Simulation summary

| Formula | Case | Functional | Remark | Nuclear quadrupole coupling constant (NQCC) of gallium-69 [MHz] | Atomic spin population (Voronoi partitioning) [electrons] |
|---|---|---|---|---|---|
| GaN | pair made of phosphorus incorporated on the nitrogen sublattice and iron incorporated on the gallium sublattice, charge +1, spin 2, about C3v symmetry, nucleus: Ga with 3 N at 1.92 to 1.93 Å and 1 P at 2.26 Å, 3.71 Å from the atom with the most spin, mean of 3 alike | DD-PBE0 on HSE06 geometries | may be spin-contaminated | 19.1 | 0.011 |